First-principles data

* ordered Ta$_{0.5}$Nb$_{0.5}$WS$_{4}$ (Pmm2): GFN1-xTB (tight binding) density of states within about 0.4 eV of the Fermi energy 0.519 states/eV per atom, G$_{VRH}$ 21.59 GPa, modulus of elasticity (Hill average) 57.73 GPa, Poisson's ratio ν$_{H}$ in the Hill approximation 0.337
* PbSi2 (P3m1), on the lattice of SnSi2: MS2 density of states within about 0.4 eV of the Fermi energy 0.132 states/eV per atom
* ordered Sn$_{1.5}$Si$_{3.5}$C (P3m1): DFT (PBEsol) density of states within about 0.4 eV of the Fermi energy 0.220 states/eV per atom
* TiNbSi$_{4}$ (Pmma), -4.5% biaxial strain in the (001) plane: DFT-LDA density of states within about 0.4 eV of the Fermi energy 0.365 states/eV per atom
* Ta$_{3}$SnSe$_{6}$ (P6$_{3}$/mcm): DFT (PBE) density of states within about 0.4 eV of the Fermi energy 0.315 states/eV per atom
* 4Hb-TaSe2 (P63/mmc): DFT-LDA density of states within about 0.4 eV of the Fermi energy 0.538 states/eV per atom
* BaMo$_{6}$S$_{8}$ (R$\bar{3}$): TPSS density of states within about 0.4 eV of the Fermi energy 0.484 states/eV per atom
* MgMn2S4 (Fd-3m): LDA (VWN) density of states within about 0.4 eV of the Fermi energy 0.675 states/eV per atom, spin polarisation near the Fermi level -84.47 %, maximum local spin moment 1.948 μ_B
* LaRu4P12 (Im-3), +1% uniaxial strain along [001]: r2SCAN meta-GGA density of states within about 0.4 eV of the Fermi energy 0.211 states/eV per atom, strain energy 1.261 meV/atom, axial stress under uniaxial loading (tensile positive) 2.608 GPa
* Nb2ZrMoO8 (Pmm2), -3% uniaxial strain along [010]: DFT (PBEsol) density of states within about 0.4 eV of the Fermi energy 0.827 states/eV per atom, strain energy 8.183 meV/atom, axial stress under uniaxial loading (tensile positive) -7.572 GPa
* MnAu (Pm$\bar{3}$m): DFT (PBE) density of states within about 0.4 eV of the Fermi energy 0.586 states/eV per atom, maximum local spin moment 3.582 μ_B [observed: MnAu (distorted CsCl type, P4/mmm): ordered moment = 3.5 μB (for Mn)]
* ordered PtNiGe$_{0.75}$Si$_{1.25}$ (Pm), +3.6% uniaxial strain along [010]: DFT (PBE) density of states within about 0.4 eV of the Fermi energy 0.287 states/eV per atom
* TaW$_{2}$SnSe$_{8}$ (Pmm2): PBE+D3(BJ) density of states within about 0.4 eV of the Fermi energy 0.434 states/eV per atom
* Ga$_{4}$Al$_{2}$N$_{3}$Sb$_{3}$ (Cm): rSCAN (remark: doubtful) density of states within about 0.4 eV of the Fermi energy 0.220 states/eV per atom
* Li$_{3}$Ni$_{4}$NbO$_{8}$ (C2/m), spins ferromagnetic: TPSS density of states within about 0.4 eV of the Fermi energy 0.144 states/eV per atom, spin polarisation near the Fermi level -2.32 %, maximum local spin moment 1.629 μ_B
* InGaBSb3 (Cm), +2% uniaxial strain along [010], other dimensions held: DFT (PBE) density of states within about 0.4 eV of the Fermi energy 0.114 states/eV per atom, strain energy 2.928 meV/atom, axial stress under uniaxial loading (tensile positive) 1.700 GPa
* Be$_{12}$V (I4/mmm), -0.5% biaxial strain in the (001) plane: DFT (PBEsol) density of states within about 0.4 eV of the Fermi energy 0.231 states/eV per atom, spin polarisation near the Fermi level -1.54 %, maximum local spin moment 0.262 μ_B, strain energy 0.518 meV/atom, average in-plane normal stress (+ tensile, − compressive) -1.711 GPa
* WAsBr (P$\bar{6}$m2): PBE+D3(BJ) density of states within about 0.4 eV of the Fermi energy 0.517 states/eV per atom, relative energy E$_{rel}$ (reference: P63mc ordering) 150.3 meV/atom
* Ni$_{7}$Sn$_{4}$ (P$\bar{6}$m2): r2SCAN meta-GGA density of states within about 0.4 eV of the Fermi energy 0.565 states/eV per atom
* ScCoSi (Pnma): LDA (VWN) density of states within about 0.4 eV of the Fermi energy 0.546 states/eV per atom
* HfSiCSn (P3m1): DFT (PBE) density of states within about 0.4 eV of the Fermi energy 0.546 states/eV per atom
* RuCo$_{2}$NiSi$_{8}$ (Cm), at 4 GPa: optB88-vdW density of states within about 0.4 eV of the Fermi energy 0.365 states/eV per atom
* Ga (Cmce): r2SCAN+rVV10 density of states within about 0.4 eV of the Fermi energy 0.176 states/eV per atom
* Co$_{3}$Ni$_{2}$Si$_{10}$ (R$\bar{3}$m), -2% uniaxial strain along [1-100]: DFT-LDA density of states within about 0.4 eV of the Fermi energy 0.239 states/eV per atom